Computed values

r2SCAN+rVV10 gives the reaction O-H* + SiMe(NMe2)3 → O-SiMe(NMe2)2* + HNMe2 (SiMe(NMe2)3 = tris(dimethylamino)(methyl)silane) on methyl-terminated amorphous SiO2 with residual OH (2.8 Si-CH3 and 1.4 OH per nm²), a model of SiOCH (1.45 nm² cell) (remark: one patch of a glass that a learned potential made; the slab may have a lower form) a d_TS(H–N) of the bond formed in the reaction of 1.04 angstrom, a d_TS(Si–O) of the bond formed in the reaction of 2.39 angstrom, a d_TS(O–H) of the bond cleaved in the reaction of 1.74 angstrom, a d_TS(Si–N) of the bond cleaved in the reaction of 1.90 angstrom, a minimum possible magnitude of the transition state's imaginary frequency of 81 1/cm and a ZPE correction to E_TS (reference: separated reactants) of 0.16 eV.